Computed values

## IrGe in P63/mmc
SevenNet-0 (machine-learned potential) results
highest zone-centre vibration of the computed cell: 201.2 cm⁻¹

## Au2CuPSe4 in I-4
MACE-MPA-0 (machine-learned potential) results
highest zone-centre vibration of the computed cell: 265.5 cm⁻¹

## ZrTiClF5 in I4mm
SevenNet-l3i5 (machine-learned potential) results
remark: not the ground state
highest zone-centre vibration of the computed cell: 455.7 cm⁻¹

## CdSc4Zr in P4/mmm
PET-MAD-S 1.6 (machine-learned potential) results
highest zone-centre vibration of the computed cell: 206.6 cm⁻¹

## K2BaMoWO8 in R3m
HSE06 hybrid DFT results
highest zone-centre vibration of the computed cell: 972.6 cm⁻¹

## Ca2AsPS6 in R3
HSE06+D3 results
highest zone-centre vibration of the computed cell: 585.9 cm⁻¹
energy of mixing from CaPS3 and CaAsS3 in the R-3 structure: 3.187 meV/atom

## Na2CdSnS4 in I-4
r2SCAN meta-GGA results
highest zone-centre vibration of the computed cell: 349.1 cm⁻¹

## B2 RuGa in Pm-3m
DFT (PBEsol) results
highest zone-centre vibration of the computed cell: 264.2 cm⁻¹
Poisson's ratio (Hill average): 0.303
longitudinal speed of sound in a polycrystal: 5.879 km/s
transverse speed of sound in a polycrystal: 3.127 km/s
elastic Debye temperature: 438.3 K